DFT results

SnSb (Pmma), 1 + 1 superlattice; DFT (PBEsol); calculated VBM–CBM gap 0.0 eV [experiment: SnSb (phase not stated): band gap 0 eV (a metal, no gap)]